{"compound": "m-zirconia", "system": "Se-on-O substitution (Se_O), Wyckoff position 4e, coordinated by 3 Zr and 1 O at an average distance of 2.21 Å", "method": "HSE", "distance from the Se atom to its nearest neighbour, Zr (charge -2) [Å]": 2.46, "displacement of the Se atom from the lattice site (charge -2) [Å]": 1.20}